{"formula": "InSnSb", "sg": "R3m", "xc": "PET-OMAD-S (machine-learned potential)", "bulk modulus B [GPa]": 34}
{"formula": "B₂Al₃As₄Sb", "sg": "Imm2", "xc": "PBEsol", "min. optical phonon freq. at Γ (imag. as negative) [cm-1]": 50.37}